Compound	Symmetry	System	Functional	Remark	⁸⁹Y isotropic hyperfine coupling constant [MHz]	Anisotropic ⁸⁹Y hyperfine parameter b (A∥ = a + 2b) [MHz]
cubic yttrium sesquioxide	Ia$\bar{3}$	oxygen interstitial adjacent to substitutional hafnium on the yttrium site, charge 0, spin 1/2, on the Y site with 6 O at a mean 2.28 Å, about C1 symmetry, nucleus: Y with 7 O at 2.24 to 2.49 Å, 2.29 Å from the atom with the most spin	DD-PBE0 on HSE06 geometries	this charge is never the stable one; the isotropic part lacks core polarization	7.99	-0.67